Calculated properties

[HSE06] AlBiO3 (C2/m): volume per atom = 12 Å^3/atom